Within r2SCAN meta-GGA, amorphous Ti57W43 (remark: a learned potential made the glass) is found to have a density of 10.57 g/cm³, a mean coordination of 12.7, a mean bond length of 2.898 Å and a formation energy of 0.191 eV/atom.